Compound  Symmetry  Functional  Voigt–Reuss–Hill shear modulus [GPa]  E_VRH [GPa]  C11 [GPa]  C12 [GPa]  C13 [GPa]  C33 [GPa]
InGaAs₂N₄  P3m1  PET-OMAD-S (machine-learned potential)  15.19  43.78  164.4  161.6  74.10  181.9